DFT results

r2SCAN+rVV10 run on clean tungsten (110) surface, full inhibitor layer of diethyl disulfide (bound by Et2S2 → 2 C2H5S*), 1.48 nm² supercell, coverage of 2.7 molecules/nm² (remark: this method missed its lab check on layers' densities and losses) finished: reaction energy per molecule, averaged over the layer = -5.13 eV, adsorption reaction energy of the weakest-bound molecule in the layer (negative = exothermic) = -4.49 eV
ωB97M-V//r2SCAN+rVV10 run on SiOCH model surface of methylated a-SiO₂ (2.8 Si-CH₃/nm², 1.4 OH/nm²), full inhibitor layer of phenol (bound by phenol → C6H5O* + H*, opening a bond of the surface), 1.45 nm² supercell, coverage of 3.4 molecules/nm² (remark: r2SCAN+rVV10 missed its lab check on layers' densities and losses; one patch of a glass that a learned potential made; the slab may have a lower form; this layer may not form) finished: reaction energy per molecule, averaged over the layer = -0.84 eV
optB88-vdW//r2SCAN+rVV10 run on Si0.5Ge0.5(100)-(2×1), with one H on each dimer atom, full inhibitor layer of (dimethylamino)trimethylsilane (bound by SiMe3(NMe2) + H* → SiC3H9* + C2H7N), 1.22 nm² cell, 2.4 molecules per nm² (remark: r2SCAN+rVV10 missed its lab check on layers' densities and losses; this layer may not form) finished: reaction energy per molecule, averaged over the layer = -0.07 eV, adsorption reaction energy of the weakest-bound molecule in the layer (negative = exothermic) = 0.13 eV
ωB97M-V//r2SCAN+rVV10 run on amorphous HfO2 with 6.7 F per nm², full inhibitor layer of aniline (bound by aniline → aniline*), 1.19 nm² cell, 3.3 molecules per nm² (remark: r2SCAN+rVV10 missed its lab check on layers' densities and losses; one patch of a glass that a learned potential made; the slab has a lower form) finished: reaction energy per molecule, averaged over the layer = -1.53 eV, adsorption reaction energy of the weakest-bound molecule in the layer (negative = exothermic) = -1.13 eV
rev-vdW-DF2//r2SCAN+rVV10 run on clean ruthenium (0001) surface, full inhibitor layer of trimethylamine (bound by NMe3 → C3H8N* + ½ H2), 1.57 nm² supercell, coverage of 3.2 molecules/nm² (remark: r2SCAN+rVV10 missed its lab check on layers' densities and losses) finished: reaction energy per molecule, averaged over the layer = -0.75 eV, adsorption reaction energy of the weakest-bound molecule in the layer (negative = exothermic) = -0.32 eV
r2SCAN+rVV10 run on amorphous MoO₃ with an OH density of 4.1 nm⁻², as a model of native Mo oxide, full inhibitor layer of aniline (bound by aniline + OH* → C6H6N* + H2O), 1.46 nm² supercell, coverage of 2.7 molecules/nm² (remark: this method missed its lab check on layers' densities and losses; one patch of a glass that a learned potential made; this layer may not form) finished: reaction energy per molecule, averaged over the layer = 0.06 eV, adsorption reaction energy of the weakest-bound molecule in the layer (negative = exothermic) = 0.07 eV
r2SCAN+rVV10 run on bare TiN(100), full inhibitor layer of hexamethyldisilazane (bound by SiMe3(NHSiMe3) → Si2C6H18N* + ½ H2), 1.78 nm² cell, 1.7 molecules per nm² (remark: this method missed its lab check on layers' densities and losses; its electronic state is in doubt) finished: reaction energy per molecule, averaged over the layer = -1.19 eV, adsorption reaction energy of the weakest-bound molecule in the layer (negative = exothermic) = -1.33 eV
optB88-vdW//r2SCAN+rVV10 run on clean molybdenum (110) surface, full inhibitor layer of N,N-dimethylaniline (bound by PhNMe2 → C8H10N* + ½ H2), 1.54 nm² supercell, coverage of 2.0 molecules/nm² (remark: r2SCAN+rVV10 missed its lab check on layers' densities and losses) finished: reaction energy per molecule, averaged over the layer = -2.57 eV, adsorption reaction energy of the weakest-bound molecule in the layer (negative = exothermic) = -2.20 eV
r2SCAN+rVV10 run on amorphous Si3N4 with 4.3 NH2 and 4.3 NH per nm², full inhibitor layer of benzotriazole (bound by benzotriazole + NH2* → C6H4N3* + NH3), 1.16 nm² cell, 3.4 molecules per nm² (remark: this method missed its lab check on layers' densities and losses; one patch of a glass that a learned potential made; the slab has a lower form) finished: reaction energy per molecule, averaged over the layer = -0.29 eV, adsorption reaction energy of the weakest-bound molecule in the layer (negative = exothermic) = -0.03 eV
optB88-vdW//r2SCAN+rVV10 run on bare C54-TiSi2(001), full inhibitor layer of butanal (bound by butanal → C4H7O* + H*), 1.57 nm² cell, 3.8 molecules per nm² (remark: r2SCAN+rVV10 missed its lab check on layers' densities and losses; the slab has a lower form) finished: reaction energy per molecule, averaged over the layer = -1.59 eV, adsorption reaction energy of the weakest-bound molecule in the layer (negative = exothermic) = -1.06 eV
rev-vdW-DF2//r2SCAN+rVV10 run on amorphous WO3 with 4.1 OH per nm² (a model of tungsten's native oxide), full inhibitor layer of ethanol (bound by EtOH + OH* → C2H5O* + H2O), 1.46 nm² cell, 3.4 molecules per nm² (remark: r2SCAN+rVV10 missed its lab check on layers' densities and losses; another form might fill its gaps; one patch of a glass that a learned potential made; this layer may not form) finished: reaction energy per molecule, averaged over the layer = -0.21 eV, adsorption reaction energy of the weakest-bound molecule in the layer (negative = exothermic) = 0.06 eV
ωB97M-V//r2SCAN+rVV10 run on amorphous Al₂O₃ surface with an OH density of 7.2 nm⁻², full inhibitor layer of isopropanol (bound by iPrOH + OH* → C3H7O* + H2O), 1.11 nm² supercell, coverage of 3.6 molecules/nm² (remark: r2SCAN+rVV10 missed its lab check on layers' densities and losses; one patch of a glass that a learned potential made; the slab has a lower form) finished: reaction energy per molecule, averaged over the layer = -0.27 eV, adsorption reaction energy of the weakest-bound molecule in the layer (negative = exothermic) = -0.19 eV
optB88-vdW//r2SCAN+rVV10 run on clean copper (111) surface, full inhibitor layer of bis(dimethylamino)dimethylsilane (bound by SiMe2(NMe2)2 → SiC6H17N2* + ½ H2), 1.48 nm² supercell, coverage of 2.0 molecules/nm² (remark: r2SCAN+rVV10 missed its lab check on layers' densities and losses; the full layer is unfavourable at 200 °C and 100 Pa; this layer may not form) finished: reaction energy per molecule, averaged over the layer = 0.00 eV, adsorption reaction energy of the weakest-bound molecule in the layer (negative = exothermic) = -0.18 eV
ωB97M-V//r2SCAN+rVV10 run on monoclinic ZrO₂(1̄11), hydroxylated (4.5 bridging OH per nm²), full inhibitor layer of butylphosphonic acid (bound by BuPO3H2 + OH* → PC4H10O3* + H2O), 1.33 nm² supercell, coverage of 4.5 molecules/nm² (remark: r2SCAN+rVV10 missed its lab check on layers' densities and losses) finished: reaction energy per molecule, averaged over the layer = -1.90 eV, adsorption reaction energy of the weakest-bound molecule in the layer (negative = exothermic) = -1.89 eV
ωB97M-V//r2SCAN+rVV10 run on amorphous Ta2O5 with 4.7 OH per nm², full inhibitor layer of ethanol (bound by EtOH + OH* → C2H5O* + H2O), 1.27 nm² cell, 4.7 molecules per nm² (remark: r2SCAN+rVV10 missed its lab check on layers' densities and losses; one patch of a glass that a learned potential made; the slab has a lower form) finished: reaction energy per molecule, averaged over the layer = -0.25 eV, adsorption reaction energy of the weakest-bound molecule in the layer (negative = exothermic) = 0.06 eV
optB88-vdW//r2SCAN+rVV10 run on amorphous Si₂N₂O surface terminated with 1.7 NH₂, 3.4 OH and 3.4 NH groups per nm², full inhibitor layer of (dimethylamino)trimethylsilane (bound by SiMe3(NMe2) + H* → SiC3H9* + C2H7N), 1.18 nm² supercell, coverage of 2.5 molecules/nm² (remark: r2SCAN+rVV10 missed its lab check on layers' densities and losses; one patch of a glass that a learned potential made; the slab has a lower form) finished: reaction energy per molecule, averaged over the layer = -0.83 eV, adsorption reaction energy of the weakest-bound molecule in the layer (negative = exothermic) = -0.61 eV